DFT results

Formula  Symmetry  System  Functional  Remark  Result
amorphous Ga-Zn oxide (Ga:Zn = 1:5)  -  Ga atom (neighbours O at 1.81, 1.82, 1.86 and 1.88 Å; nearest metal Zn at 2.87 Å; 4.73 Å from the defect) at an O vacancy holding one H (charge 0; as H on metal; the missing O was bonded to 1 Ga and 2 Zn; nearest metals Ga at 1.8 Å, Zn at 1.9 Å, Zn at 1.9 Å, Zn at 3.2 Å and Zn at 3.3 Å)  LAK on r2SCAN geometries  not checked against measurements; a learned potential made the glass; it may ionize in a larger cell; the isotropic part lacks core polarization; this form is never the stable one in HSE06  isotropic hyperfine parameter for ⁶⁹Ga 39.9 MHz; smallest-magnitude ⁶⁹Ga A-tensor principal value 38.1 MHz; gallium-69 principal hyperfine parameter A of intermediate magnitude 38.5 MHz; gallium-69 principal hyperfine parameter A of largest magnitude 43.2 MHz
Si(111) with a full layer of F, one on each top Si atom  -  etch step (*Si)3SiF + NF3(g) → (*Si)2SiF2 + *Si(NF2) (NF3 breaking the Si-Si back bond), in-plane supercell area: 1.15 nm2  HSE06-D3(BJ)//r2SCAN+rVV10  not checked against measurements  reactant adsorption energy before reaction (negative means binding) -0.10 eV; reaction energy relative to the separated reactants, at the most favorable site found -0.86 eV
single H trapped at an O vacancy in amorphous Sn–Zn–O with an Sn:Zn cation ratio of 2:1  -  avg. over sites  HISS  a learned potential made the glass; not checked against measurements; leaves out levels buried in the valence band, so may be too shallow; some of its traps are shallow in r2SCAN, and may ionise in a larger cell  occupied Kohn-Sham defect level with respect to the conduction band edge, charge -1 -1.34 eV
wurtzite GaN  -  iron substitutional on gallium next to a nitrogen interstitial (Fe_Ga–N_i), charge +1, spin 5/2, about C1 symmetry, nucleus: Ga with 4 N at 1.89 to 1.91 Å, 3.63 Å from the atom with the most spin  HSE06  a state with opposed spins is lower; not HSE06's ground state; the isotropic part lacks core polarization  Fermi contact term for ⁶⁹Ga -10.7 MHz; ⁶⁹Ga anisotropic hyperfine parameter b (A∥ = a + 2b) -1.71 MHz
amorphous mixed oxide of indium, gallium and zinc in the atomic proportions 1:3:2  -  O atom (bonded to 1 In, 1 Ga and 1 Zn at 1.84 to 2.15 Å), quenched, defect-free, sample ID 6  r2SCAN  such values missed their lab check; a learned potential made the glass  NQCC C_Q for ¹⁷O 3.95 MHz; η (EFG) 0.64
c-BN  -  carbon substitutional on boron next to a missing boron atom (CB–VB), charge +1, spin 3/2, about Cs symmetry, nucleus: N with 3 B at 1.52 to 1.53 Å, 2.81 Å from the atom with the most spin, mean of 2 alike  r2SCAN on HSE06 geometries  in a test radical the isotropic part was over 25% off the all-electron value  ¹⁴N isotropic hyperfine coupling constant 21.7 MHz; axial part b of the ¹⁴N hyperfine interaction (A∥ = a_iso + 2b) 11.3 MHz
Re  P6_3/mmc  C trapped at a vacancy, equilibrium vacancies, 1 bar CH4 + 1 bar H2, compound formation excluded  RPBE on rescaled r2SCAN geometries  not checked against measurements  log₁₀ ceq (dissolved C atoms per host atom, T = 100 °C) -45.3; log₁₀ ceq (dissolved C atoms per host atom, T = 400 °C) -22.5; log₁₀ ceq (dissolved C atoms per host atom, T = 800 °C) -11.6
(Li, P) co-doped layered hexagonal AlN with 16.7% Li and 16.7% P on the cation sites, layers held flat  -  σ = 0, single SQS configuration, Al32Li8P8N48  HSE06 on r2SCAN+rVV10 geometries  not checked against measurements  energy difference from the wurtzite phase, E − E_wurtzite 207.8 meV per formula unit
a 5-atom Al cluster on bare rutile TiO2(110)  -  lowest form found, unreacted with the surface  r2SCAN+rVV10  this method missed its lab check; an atom lies within the surface; the lowest form lies wholly beneath the top layer; depends on the slab's thickness  energy per atom above the bulk-metal reference -0.87 eV; Eb = (E_slab + n E_atom − E_cluster/slab)/n 4.61 eV; splitting energy into 3-atom + 2-atom adsorbed clusters -1.28 eV
reaction Hf(CH3O)(MeCp)2(NH2)* → Hf(CH3OH)(MeCp)2(NH)* on Hf/N-terminated HfN(100)  -  -  r2SCAN+rVV10//rev-vdW-DF2  the same calculation in rev-vdW-DF2 missed its lab check; the barrier may be far too high, as the path may not begin at the reactant's lowest pose  activation energy (Ea) relative to the adsorbed reactant state 3.13 eV
a CuInP2S6-type monolayer of AgSbP2S6  -  relaxed from a polar start  r2SCAN  not checked against measurements; it has no polar well  in-plane lattice constant 6.348 Å; geometric thickness (between the outermost planes of atomic centers) 3.40 Å; electric potential of the vacuum above relative to the vacuum below 0.002 V
bare RuAl(110)  -  C atom (bonded to 3 H and N; C-N 1.44 Å; one of 2 alike) of intact adsorbed Ti(NMe2)4, coverage 1.00 per nm²  PBEsol ΔSCF on r2SCAN+rVV10 geometries  not checked against measurements  core-level C 1s binding-energy shift (relative to C bonded to 3 H and N in gaseous Ti(NMe2)4, a mean over 8 such atoms, after adding the adsorbate-free surface's work function) -0.60 eV